DFT results

r2SCAN meta-GGA predicts that trigonal Cd<sub>4</sub>O<sub>3</sub>(OH)<sub>2</sub> (P-3m1, no. 164) has an electronic permittivity of 4.71.